{"formula": "ordered Cd0.5Hg0.5Te", "sg": "P3m1, #156", "case": "neutral V_{Te} center (next to 1 Cd and 3 Hg), 36-atom cell, from the pure elements", "xc": "r2SCAN+D4", "remark": "doubtful: it includes the strain energy of another functional's geometry", "formation energy [eV]": 2.39}
{"formula": "AgBiAsI", "sg": "R3m", "case": "neutral I-on-Bi antisite, 28-atom cell, from the pure elements", "xc": "PET-OMAD-S+D3(BJ) (machine-learned potential)", "formation energy [eV]": 0.29}
{"formula": "ordered Al0.8Ga0.2N", "sg": "R3m, #160", "case": "neutral Ga_{Al} center (site 2 of 4), 40-atom cell, from the pure elements", "xc": "MACE-MPA-0 (machine-learned potential)", "formation energy [eV]": 1.85}
{"formula": "Al2PbS4", "sg": "Cccm, #66", "case": "neutral V_{S} center (site 2 of 2), 28-atom cell, from the pure elements", "xc": "PBEsol", "formation energy [eV]": 3.29}